Simulation summary

Formula, Symmetry, System, Method, Result
ordered Sn0.75Ge0.25O2, Pmmm, -, PET-OMAD-S (machine-learned potential), V/N 12 Å3/atom
InVSe2, P-6m2, +0.75% shear deformation between [0001] and [1-100], r2SCAN, lowest optical phonon frequency at Γ (imaginary shown as negative) 22.79 cm^-1
TiTaMnNi, F-43m, +1% biaxial (001) strain at constant perpendicular cell length, HSE06, computed bandgap 0.0 eV
Hf3Al2B4, R32, uniaxially strained by -1.6% along [1-100], PBEsol, density of states N(E) averaged over approximately E_F ± 0.2 eV 0.126 states/eV per atom; total energy per atom referenced to zero strain 2.822 meV/atom; σ_uniaxial (tensile > 0) -4.682 GPa
Sr2MgAu, R3m, -, PET-OMat-S (machine-learned potential), elastic modulus C44 9.33 GPa; Poisson's ratio (Voigt–Reuss–Hill average) 0.310; aggregate compressional wave velocity V_P 2.547 km/s; transverse sound velocity v_t of the polycrystalline aggregate 1.337 km/s; θ_D from the mean sound velocity 132.9 K
LuBiO2I2, P4mm, -, r²SCAN+D3(BJ), hole effective mass m_h* harmonically averaged over directions 0.626 m_e
LiCdSeCl, R3m, -, PBEsol, V/N 25 Å3/atom
Ta6C5, C2/m, -, PBEsol, θ_D from the mean sound velocity 518.0 K